formula, space group, observed, functional, remark, formation energy [eV/atom]
monoclinic SrCrO4, -, formation enthalpy -2.479 eV/atom (monoclinic), revTPSS, -, -2.36
orthorhombic FeSO4, Pnma, FeSO4 (phase not stated): formation enthalpy -928.4 kJ/mol (298 K), "PET-OMATPES (a learned potential that was trained on r²SCAN), at its own relaxed structure and not DFT's", -, -1.45
triclinic Fe2B2O5, P-1, -, MS2, -, -1.81
full-Heusler Ni2ZrSn, -, -, LAK, -, -0.35
Cs2CdGe3S8, P212121, -, BLYP, it relaxed far from the starting structure, -0.73
orthorhombic Ba2YGaTe5, Cmc2_1, -, MS2, -, -1.40
pyrite FeS2, Pa-3, formation enthalpy -177.9 kJ/mol (298 K), HSEsol, -, -0.56
orthorhombic Bi6Cu3S10I, Pnma, -, rev-vdW-DF2, -, -0.37
monoclinic SrSeO4, P2_1/c, formation enthalpy -1143 kJ/mol (298 K), revPBE, -, -1.54
cubic HoIr2, Fd-3m, -, r²SCAN0, -, -0.98
B1 LaS, -, formation enthalpy -464.42 kJ/mol (298 K), r²SCAN+D4, -, -2.47
triclinic K2Au2SnS4, P-1, -, r2SCAN, -, -0.81